crystal	symmetry	system	method	remark	result
POF₃/Rh(111)	-	-	rev-vdW-DF2	this method missed its lab check; some starts fell apart, so it may be short-lived	adsorption energy (negative if bound) -0.49 eV; formation energy (against H2O(g), PH3(g), HF(g) and H2(g)) -2.23 eV
CF3COOH adsorbed on dried amorphous SiO2, with strained, exposed Si and 1.4 free OH per nm²	-	coverage 0.69 per nm², reacted: split into C2O2F3 (on Si) and H (on O), 1 O-H bond opened	RPBE-D3//r2SCAN+rVV10	the same calculation in r2SCAN+rVV10 missed its lab check; one small patch, and a learned potential made the glass; the surface is metastable, as it has a lower form; other products may be lower	reactive adsorption energy from the gas (negative if exothermic) -2.01 eV
substitutionally doped 2H-WS₂ (P63/mmc, Br on S, site fraction 6.25%, N_Br = 2.3×10²¹ cm⁻³)	-	layered bulk, neutral dopants in a periodic supercell, undoped r2SCAN+rVV10 lattice parameters, without SOC	HSE06 on r2SCAN+rVV10 geometries	not checked against measurements	shift on doping of the lowest level into which the conduction band edge splits -0.620 eV; spectral weight of the lowest level into which the conduction band edge splits 24 %; shift on doping of the second-lowest level into which the conduction band edge splits -0.348 eV; spectral weight of the second-lowest level into which the conduction band edge splits 26 %; shift on doping of the third-lowest level into which the conduction band edge splits -0.151 eV; spectral weight of the third-lowest level into which the conduction band edge splits 29 %
amorphous InGaZnO4 with 6.9 OH per nm²	-	O atom (in ClMoO2; bonded to Mo; accepting an H bond from O; one of 2 alike) of reacted MoO2Cl2 (split into ClMoO2 (on O) and Cl (on Ga)), coverage 0.86 per nm²	r2SCAN ΔSCF on r2SCAN+rVV10 geometries	its lab check passed, but had no case like this; one small patch, and a learned potential made the glass; the surface is metastable, as it has a lower form; other products may be lower	core-level O 1s binding energy (from the vacuum level of the adsorbate-free surface, calibrated to one measured line) 536.02 eV; core-level O 1s binding-energy shift (relative to the substrate's own line) 1.48 eV; initial-state part of the O 1s shift (relative to the substrate's own line) 1.37 eV; final-state (screening) part of the O 1s shift (relative to the substrate's own line) 0.11 eV
bilayer WSi₂N₄ in the parallel AbBcBbA BcCaCcB configuration	-	stacking order: bottom → top, anions: uppercase	rev-vdW-DF2	not checked against measurements	valence band maximum relative to the vacuum above -5.207 eV; conduction band minimum relative to the vacuum above -3.275 eV
wurtzite AlN with Zn on 16.7% of the cation sites and Si on 16.7% of the cation sites	-	(0001) film at +2% biaxial strain, one quasi-random Al32Zn8Si8N48 cell	LDA	the same calculation in r2SCAN+rVV10 missed its lab check	optical permittivity perpendicular to c 4.82; optical permittivity along c 4.98
amorphous InZnO_x (In/Zn = 1/1)	-	In atom (bonded to 5 O; 3.91 Å from the defect) at an O vacancy holding two H (charge 0; as two H on metals; the missing O was bonded to 4 In; nearest metals In at 2.1 Å, In at 2.2 Å, In at 2.2 Å, In at 2.3 Å and Zn at 3.5 Å)	LAK on r2SCAN geometries	such values missed their lab check, which had only other elements; a learned potential made the glass	quadrupole coupling C_Q of ¹¹⁵In 205 MHz
Mo(110) (clean) vs. a-SiO₂ (4.1 OH nm⁻²)	-	initial uptake of MoCl5 after the inhibitor butylphosphonic acid (100 Pa; a full layer wherever it stays), gas-phase precursor at a pressure of 10 Pa	transition-state theory on optB88-vdW//r2SCAN+rVV10 (no better than guessing on published processes)	r2SCAN+rVV10 missed its lab check on sticking probabilities; first steps on ideal surfaces, not a film's selectivity; one patch of a glass that a learned potential made; the limits are for a further step that takes 1 s or no time; the slab has a lower form; this approach missed its lab check on selectivity; uptake on SiO2 is rough	lower limit of log10 of the uptake rate on Mo(110) over that on SiO2 (250 °C) -36.5; upper limit of log10 of the uptake rate on Mo(110) over that on SiO2 (250 °C) 2.4
hydroxylated m-HfO₂(1̄11) surface (OH coverage: 2.3 nm⁻² terminal, 2.3 nm⁻² bridging)	-	band of the Si-C stretch of CH3 bonded to Si (mixed with the rock of CH3 bonded to Si; 2 modes per cell) at the reacting site after the step O-H* + SiMe2(NMe2)2 → O-SiMe2(NMe2)* + HNMe2, simulation cell of 1.3 nm²	r2SCAN+rVV10	the product may have lower forms	mean length of the stretching bonds 1.871 Å; Cartesian force constant between the bond's two atoms (along the bond) 14.5 eV/Å²; share of the named motion in the band 47 %
surface reaction SiHN(C(CH₃)(NCH₃))(CH₃)(ads) → Me-amd(ads) + SiH(ads) on Ni(111)	-	Me-amd: N,N'-dimethylacetamidinate	optB88-vdW//rev-vdW-DF2	the same calculation in rev-vdW-DF2 missed its lab check	activation barrier from the adsorbed reactant 0.20 eV
Ru	P63/mmc	cleavage through a sheet of interstitial O in the (0001) plane, 3.95 O per nm² or 1 per 4 primitive cells of the plane, neutral cell, cut between atomic planes 2.13 Å apart, with O on the relaxed surface after cleaving	r²SCAN	-	Bader charge of O -0.92 e; shortest O-Ru distance 2.002 Å; height of O above the outermost host atom 1.12 Å
dissociative attachment process e + SiHFI → F + SiHI⁻ in the gas phase	-	-	CCSD(T)//ωB97X-D3(BJ)	not checked against measurements	thermochemical threshold energy at 0 K 3.54 eV
W	Im-3m	jump of one solute Ge atom into a neighboring W vacancy, 2.74 Å jump with fractional vector 0.5, 0.5, 0.5	r²SCAN	not checked against measurements	energy barrier 0.19 eV
oxygen vacancy with incorporated fluorine near the interface between amorphous SiO₂ and the amorphous InGaZnO₄ beneath it	-	5.6 Å from interface 1 on the amorphous SiO₂ side	HSE06	one site in one model; shallow levels aren't counted	stable charge across the gap of amorphous InGaZnO4 1 e
β-silicon nitride	-	Ce(Si) center	r2SCAN with HSE06 band edges	a charge may not be stable; the carriers may be the host's own; a further charge may be stable; not checked against measurements	lowest stable charge -2 e
amorphous indium gallium zinc oxide with an atomic ratio of In:Ga:Zn = 2:1:3	-	O atom (neighbours Zn at 2.01 Å (which has 4 O), In at 2.18 Å (4 O), In at 2.22 Å (5 O), In at 2.25 Å (6 O); 3.3 Å from the defect) at an O vacancy (charge +1; the missing O was bonded to 2 In and 2 Zn; nearest metals Zn at 2.0 Å, In at 2.1 Å, In at 2.4 Å, Zn at 2.8 Å and In at 3.4 Å)	LAK on r2SCAN geometries	not checked against measurements; a learned potential made the glass; it may ionize in a larger cell; this form is never the stable one in HSE06	isotropic ¹⁷O hyperfine coupling -115 MHz; principal ¹⁷O hyperfine value (smallest in size) -105 MHz; principal ¹⁷O hyperfine value (middle in size) -105 MHz; principal ¹⁷O hyperfine value (largest in size) -135 MHz
gaseous VI	-	name: vanadium monoiodide	PBE0-D3(BJ)//ωB97X-D3(BJ)	not checked against measurements; a ground state's spin is unsure	adiabatic electron affinity 1.07 eV
gaseous Co(SiH3)2(CO)3	-	-	ωB97M-V//ωB97X-D3(BJ)	-	ground-state spin multiplicity 2
bilayer HfSe₂ in the antiparallel AbC CbA configuration	-	out-of-plane pressure of 8 GPa, stacking labeled bottom to top, anions in uppercase	HSE06-D3(BJ) on r2SCAN+rVV10 geometries	not checked against measurements; sensitive to the layer spacing, which this method didn't relax	energy (enthalpy) relative to AbC AcB stacking 409.14 meV per unit cell
orthorhombic SrAuIn	Pnma	crystal structure from r2SCAN, cell edges b, a, c in order of increasing length	r²SCAN	-	mean Fermi velocity 5.92 ×10⁵ m/s
orthorhombic titanium monosilicide (TiSi)	Pnma	migration of the B interstitial	r²SCAN	not checked against measurements	migration barrier for diffusion in three dimensions (without zero-point energy) 2.02 eV; migration barrier for diffusion in three dimensions (with zero-point energy) 2.00 eV
S_Se defect in a free-standing GaSe monolayer	-	-	HSE06	the defect holds the carrier little better than the perfect sheet does; such values missed their lab check	transition level above valence band (+1/0) -0.27 eV; transition level below conduction band (+1/0) 3.12 eV; transition level relative to the vacuum level (+1/0) -6.58 eV; transition level above valence band (0/-2) 3.41 eV; transition level below conduction band (0/-2) -0.56 eV; transition level relative to the vacuum level (0/-2) -2.90 eV
cubic LiIrIn₂	Fm3̄m	cell and coordinates from the r²SCAN meta-GGA	r²SCAN	-	mean Fermi velocity 9.91 ×10⁵ m/s
substitutional Mg on the Al site at the 180° domain wall lying in the (101̄0) plane of wurtzite AlN	-	IDB*-type zigzag wall, -2% biaxial c-plane strain, defect charge -1, wall area per defect 92 Å², migration under a flat-wall constraint	r2SCAN on r2SCAN+rVV10 geometries	not checked against measurements	barrier for the same area of wall without the defect 3.798 eV